CaLa4Te5 in I4/mmm / PBEsol + spin-orbit coupling / phonon energy at which the cumulative resistivity at 77 K reaches 50% of its total: 9.1 meV
Na2AuBi in Cmcm, no. 63 / HSE06 + spin-orbit coupling / Sc (undoped, 300 K): 70 μV/K / Sc (undoped, 600 K): -1 μV/K / Sc (undoped, 900 K): -37 μV/K
Ag2MgSnS4 in P-42m, no. 111 / r²SCAN + spin-orbit coupling (remark: The undoped crystal's own electrons and holes change the coefficient by 10 μV/K or more up to 10¹⁹ per cm³ at 900 K, and the second set's often at heavier doping and lower temperature too. Those values hang on the gap, and on giving electrons and holes the same relaxation time. r2SCAN usually makes a gap too narrow. HSE06 gives these bands a gap of 1.58 eV) / intrinsic σ/τ along the a axis at 600 K: 0.00087 ×10¹⁸ per Ω m s / intrinsic σ/τ along the a axis at 900 K: 0.035 ×10¹⁸ per Ω m s / σc/τ (undoped, 600 K): 0.00071 ×10¹⁸ per Ω m s / σc/τ (undoped, 900 K): 0.029 ×10¹⁸ per Ω m s
defect chalcopyrite HgIn2Se4 / HSE06 + spin-orbit coupling / electrical conductivity per relaxation time σ/τ of the undoped material at 900 K: 0.0011 ×10¹⁸ per Ω m s
AgCuIn2Sn2S8 in Imm2, no. 44, at 300 kelvin / r2SCAN / κL along a: 1.6 W m⁻¹ K⁻¹ / κ_lat (b axis): 1.1 W m⁻¹ K⁻¹ / κL along c: 1.4 W m⁻¹ K⁻¹
Pt2Te3 in R-3m, no. 166 / r²SCAN+rVV10 / pressure coefficient dω/dp of the highest optical phonon: 1.9 cm-1/GPa / Grüneisen parameter γi of the highest-wavenumber mode: 0.56 / minimum of −∂ln ωi/∂ln V over modes with ωi ≥ 50 cm-1: 0.1 / bulk modulus (K): 52 GPa
double perovskite Sr2DyNbO6 / r2SCAN / root-mean-square displacement of strontium atoms along a at 298 K: 0.087 angstrom / root-mean-square displacement of strontium atoms along b at 298 K: 0.089 angstrom / root-mean-square displacement of strontium along the c axis at 298 K: 0.088 angstrom / root-mean-square displacement of dysprosium atoms along a at 298 K: 0.063 angstrom / root-mean-square displacement of dysprosium atoms along b at 298 K: 0.062 angstrom / root-mean-square displacement of dysprosium along the c axis at 298 K: 0.064 angstrom
LaCoIn5 in P4/mmm, no. 123 / r2SCAN / axial thermal expansivity (1/a)(da/dT) at room temperature: 18.5 ppm/°C / axial thermal expansivity (1/b)(db/dT) at room temperature: 18.5 ppm/°C / c-axis CTE at room temperature: 16.0 ppm/°C
La2(CN2)NCl in Cmmm, no. 65 / r2SCAN / dimensionless Fröhlich coupling strength for electrons: 2.66 / electron polaron binding energy: 132 meV / electron polaron effective mass: 1.8 mₑ / αh: 3.16 / Eb (hole polaron): 159 meV / polaron mass for holes: 3.0 mₑ
AgZn3InS5 in P1, no. 1 / r²SCAN + spin-orbit coupling / intrinsic Seebeck coefficient at 900 K: -797 μV/K
La2Si2O7 in P1, no. 1, at 300 kelvin / r2SCAN / median free path ℓ of the phonons that carry heat: 19 nm / median group speed of heat-conducting phonon modes: 2.8 km s⁻¹ / median relaxation time τ of the heat carriers: 5.4 ps
ZnTeO4 in Pnc2, no. 30 / r2SCAN / high-frequency dielectric constant: 4.52 / phonon contribution to the static permittivity: 9.62 / optical index n: 2.13 / birefringence: 0.065 / optical reflectivity at photon energies below Eg: 0.130 / electronic polarizability αe: 8.54 Å³ per formula unit
ordered AgGa0.5Al0.5Te2 in I-4, no. 82, electron transport / HSE06 + spin-orbit coupling / peak τ-scaled power factor σS²/τ at room temperature: 3.9 ×10¹⁰ W/(m K² s) / peak τ-scaled power factor σS²/τ at 600 K: 12 ×10¹⁰ W/(m K² s) / peak τ-scaled power factor σS²/τ at 900 K: 23 ×10¹⁰ W/(m K² s)
Mn3OF5 in C2/m, no. 12, at 300 kelvin / r²SCAN+U / κL along a: 5.3 W m⁻¹ K⁻¹ / κ_lat (b axis): 4.5 W m⁻¹ K⁻¹ / κL along c: 4.4 W m⁻¹ K⁻¹
Zn2SnGeP4 in I-4 / r2SCAN (remark: signs depend on the cell's orientation) / electronic term of the EO tensor element r63: 2.94 pm/V / electronic term of the EO tensor element r41: 2.90 pm/V / electronic term of the EO tensor element r51: 0.44 pm/V / electronic term of the EO tensor element r13: 0.45 pm/V
Ho2HgO4 in C2/m / r2SCAN / phonon contribution to the Helmholtz free energy (T = 50 K): 54 meV per atom / phonon contribution to the Helmholtz free energy (T = 100 K): 51 meV per atom / phonon contribution to the Helmholtz free energy (T = 200 K): 37 meV per atom / phonon contribution to the Helmholtz free energy (T = 298 K): 15 meV per atom / phonon contribution to the Helmholtz free energy (T = 600 K): -91 meV per atom / phonon contribution to the Helmholtz free energy (T = 1000 K): -288 meV per atom